Q: What does LC-ωPBE give for the Li-La-Bi compound Li₃LaBi₂ (space group P3̄m1)?
A: The theoretical smallest direct gap is 4.978 eV.

Q: What does r2SCAN meta-GGA give for ordered Mg₀.₄Cd₀.₂Zn₀.₄Se (space group R3m)?
A: The mean electron effective mass is 0.15 m_e.